Computed values

Ag3Au12Zn in P4/mmm was studied in r2SCAN meta-GGA, where its states at Fermi level with spin-orbit coupling equals 0.28 per eV per atom.
Within r²SCAN+rVV10, CeScBr₆ in #162 is found to have an electron density of states mass of 12 m_e, an effective density of conduction states at 300 K of 1.1e+21 per cm³, a distance to the next conduction band of its spin of 0.14 eV, a distance to the conduction bottom of the other spin of 0.24 eV, a hole density of states mass of 17 m_e and an effective density of valence states at 300 K of 1.8e+21 per cm³.
Within r2SCAN meta-GGA, the 99Ru Mössbauer spectrum of Ru2HfGa in P4/mmm is found to have an isomer shift against Ru metal (Ru) of -0.39 mm/s, a quadrupole coupling (Ru) of -0.44 mm/s, a field gradient Vzz (Ru) of -5.73 ×10²¹ V/m² and a field gradient's asymmetry (Ru) of 0.52.
TiNb₄Sn in #65 was studied in r2SCAN meta-GGA, where its theoretical band gap with spin-orbit coupling equals 0.00 eV.
KSn(C₂O₄)F in #14 was studied in r²SCAN+rVV10, where its energy above hull equals 126 meV/atom, its cohesive energy equals 5.24 eV/atom, its density equals 3.41 g/cm³ and its formation energy with spin-orbit coupling equals -1.675 eV/atom.
Within r²SCAN+rVV10, Na₂LiBiBr₆ in #146 is found to have a quadrupole coupling size (Bi) of 4.32 MHz and a highest NQR line (Bi) of 0.721 MHz.
Mg₄MnSe₅ in #82 was studied in HSE06 hybrid DFT, where its theoretical band gap equals 3.4 eV.
RbFe(SO₄)₂ in #147 was studied in r²SCAN+U, where its bulk over shear modulus equals 1.16, its longitudinal sound speed equals 4.31 km/s, its transverse sound speed equals 2.73 km/s, its mean sound speed equals 3.01 km/s, its Debye temperature equals 369 K and its minimum lattice thermal conductivity equals 0.93 W/(m K).
La₃Pt₄Si₄ in #71 was studied in r2SCAN meta-GGA, where its resistivity times mean free path along worst axis equals 26.2 ×10⁻¹⁶ Ω m².
Within r2SCAN meta-GGA, NiCu9Au2 in P-1 is found to have a states at the Fermi level per eV per atom of its element (Ni 3d) of 0.64, a states at the Fermi level per eV per atom of its element (Cu 3d) of 0.089 and a states at the Fermi level per eV per atom of its element (Au 5d) of 0.070.
Within r2SCAN meta-GGA, LaAl in #57 is found to have a mean Bader basin volume (La) of 26.1 Å³ and a mean Bader basin volume (Al) of 27.3 Å³.
C₁₅H₁₇F₂NO₂ in #4 was studied in HSE06 hybrid DFT, where its theoretical band gap equals 3.8 eV.